1. UNp₂O₆ (space group Immm): r2SCAN conduction-band effective mass along c 5.1 m0, electron effective mass along [010] 5.6 m0, effective electron mass in the a direction 10 m0
2. TcOF₃ (space group P2₁2₁2₁): r2SCAN electron effective mass along [010] 0.32 m0, conduction-band effective mass along c 8.9 m0, effective electron mass in the a direction 20 m0
3. zinc metasilicate (space group Ibam): r2SCAN conduction-band effective mass along c 0.43 m0, effective electron mass in the a direction 0.46 m0, electron effective mass along [010] 0.47 m0
4. Sr₂GeS₄ (space group Pnma): r2SCAN+rVV10 conduction-band effective mass along c 0.75 m0, electron effective mass along [010] 0.78 m0, effective electron mass in the a direction 12 m0
5. Ba3Al2N4 (space group C2/c): r2SCAN effective mass of electrons at an angle of 7° to the normal of the (100) plane 0.65 m0, electron effective mass along a direction 7° from [001] 1.2 m0, electron effective mass along [010] 2.0 m0
6. C₃H₁₀Cl₂N₂Pd (space group Pbcm): r2SCAN+rVV10 conduction-band effective mass along c 1.4 m0, effective electron mass in the a direction 1.7 m0, electron effective mass along [010] 8.6 m0
7. Y3O2(SeO3)2Cl (space group Pnma): r2SCAN electron effective mass along [010] 1.4 m0, conduction-band effective mass along c 5.5 m0, effective electron mass in the a direction 8.1 m0
8. ReTcS₄ (space group P1̄): r2SCAN+rVV10 electron effective mass at 18° from [11̄1] 0.64 m0, effective mass of electrons at an angle of 25° to the normal of the (100) plane 1.1 m0, electron effective mass at 20° from [111] 5.7 m0